gaseous Ga(PEt3)Cl3, from the crystal with space group P21/c, 4 formula units per primitive cell
functional: rev-vdW-DF2
dipole moment: 8.68 D
mean Ga-Cl bond length: 2.185 Å
mean Ga-P bond length: 2.391 Å

neutral Na atom interacting with a neutral Se atom in vacuum, positive sign corresponds to δ+ on Se, lowest electronic state obtained
functional: scalar-relativistic r2SCAN
dipole moment (0.2 Å apart): -0.05 D
dipole moment (0.25 Å apart): -0.80 D
dipole moment (0.3 Å apart): -0.39 D
dipole moment (0.35 Å apart): 0.29 D
dipole moment (0.4 Å apart): 0.70 D
dipole moment (0.45 Å apart): 0.75 D